DFT results

r2SCAN predicts that a Zn atom (bonded to 4 O at 1.91 to 2.03 Å) in amorphous ternary oxide containing gallium and zinc in a mole ratio of 1 to 2 (non-defective cell, melt-quench realization 6) (remark: such values missed their lab check; a learned potential made the glass; the sign means little, as η is near 1) has a ⁶⁷Zn quadrupole coupling constant (C_Q) of -16.5 MHz and an EFG tensor asymmetry of 0.99.